DFT results

HSE06 + spin-orbit coupling run on monoclinic Sr₂Cu₂S₃ (space group C2/m, monoclinic), hole-type charge carriers finished: Seebeck coefficient at 900 K and a carrier concentration of 1e+18 cm⁻³ = 734 μV K⁻¹, Seebeck coefficient at 900 K and a carrier concentration of 1e+19 cm⁻³ = 537 μV K⁻¹, Seebeck coefficient at 900 K and a carrier concentration of 1e+20 cm⁻³ = 342 μV K⁻¹, Seebeck coefficient at 900 K and a carrier concentration of 1e+21 cm⁻³ = 163 μV K⁻¹
HSE06 + spin-orbit coupling run on Ag4HgGe2S7 (space group Cc), holes finished: Seebeck coefficient at 900 K and a carrier concentration of 1e+18 cm⁻³ = 712 μV K⁻¹, Seebeck coefficient at 900 K and a carrier concentration of 1e+19 cm⁻³ = 514 μV K⁻¹, Seebeck coefficient at 900 K and a carrier concentration of 1e+20 cm⁻³ = 317 μV K⁻¹, Seebeck coefficient at 900 K and a carrier concentration of 1e+21 cm⁻³ = 127 μV K⁻¹
r2SCAN + spin-orbit coupling run on spinel ZnSc₂Se₄, hole-type charge carriers (remark: The undoped crystal's own electrons and holes change the coefficient by 10 μV/K or more up to 10¹⁸ per cm³ at 600 K and up to 10¹⁹ at 900 K, and the second set's often at heavier doping and lower temperature too. Those values, of which some even have their sign reversed, hang on the gap, and on giving electrons and holes the same relaxation time. r2SCAN usually makes a gap too narrow. HSE06 gives these bands a gap of 0.85 eV) finished: Seebeck coefficient at 900 K and a carrier concentration of 1e+18 cm⁻³ = -38 μV K⁻¹, Seebeck coefficient at 900 K and a carrier concentration of 1e+19 cm⁻³ = 238 μV K⁻¹, Seebeck coefficient at 900 K and a carrier concentration of 1e+20 cm⁻³ = 238 μV K⁻¹, Seebeck coefficient at 900 K and a carrier concentration of 1e+21 cm⁻³ = 98 μV K⁻¹
HSE06 + spin-orbit coupling run on monoclinic BaSi(AsO₄)₂ (space group C2/m, monoclinic), hole-type charge carriers finished: Seebeck coefficient at 900 K and a carrier concentration of 1e+18 cm⁻³ = 790 μV K⁻¹, Seebeck coefficient at 900 K and a carrier concentration of 1e+19 cm⁻³ = 592 μV K⁻¹, Seebeck coefficient at 900 K and a carrier concentration of 1e+20 cm⁻³ = 393 μV K⁻¹, Seebeck coefficient at 900 K and a carrier concentration of 1e+21 cm⁻³ = 194 μV K⁻¹
r2SCAN + spin-orbit coupling run on cubic Na₂LiAlH₆ (space group Fm-3m, cubic), electrons in the conduction band finished: Seebeck coefficient at 900 K and a carrier concentration of 1e+18 cm⁻³ = -734 μV K⁻¹, Seebeck coefficient at 900 K and a carrier concentration of 1e+19 cm⁻³ = -536 μV K⁻¹, Seebeck coefficient at 900 K and a carrier concentration of 1e+20 cm⁻³ = -340 μV K⁻¹, Seebeck coefficient at 900 K and a carrier concentration of 1e+21 cm⁻³ = -162 μV K⁻¹
r2SCAN + spin-orbit coupling run on MgZn7O8 (space group P3m1), holes finished: Seebeck coefficient at 900 K and a carrier concentration of 1e+18 cm⁻³ = 804 μV K⁻¹, Seebeck coefficient at 900 K and a carrier concentration of 1e+19 cm⁻³ = 607 μV K⁻¹, Seebeck coefficient at 900 K and a carrier concentration of 1e+20 cm⁻³ = 409 μV K⁻¹, Seebeck coefficient at 900 K and a carrier concentration of 1e+21 cm⁻³ = 219 μV K⁻¹
r2SCAN + spin-orbit coupling run on HfS3 (space group P21/m), electrons finished: Seebeck coefficient at 900 K and a carrier concentration of 1e+18 cm⁻³ = -666 μV K⁻¹, Seebeck coefficient at 900 K and a carrier concentration of 1e+19 cm⁻³ = -470 μV K⁻¹, Seebeck coefficient at 900 K and a carrier concentration of 1e+20 cm⁻³ = -277 μV K⁻¹, Seebeck coefficient at 900 K and a carrier concentration of 1e+21 cm⁻³ = -124 μV K⁻¹
r2SCAN + spin-orbit coupling run on tetragonal La₂GeWO₈ (space group I-4, tetragonal), hole-type charge carriers (remark: The holes are so heavy that they may hop rather than move in bands, which the calculation assumes) finished: Seebeck coefficient at 900 K and a carrier concentration of 1e+18 cm⁻³ = 867 μV K⁻¹, Seebeck coefficient at 900 K and a carrier concentration of 1e+19 cm⁻³ = 669 μV K⁻¹, Seebeck coefficient at 900 K and a carrier concentration of 1e+20 cm⁻³ = 470 μV K⁻¹, Seebeck coefficient at 900 K and a carrier concentration of 1e+21 cm⁻³ = 272 μV K⁻¹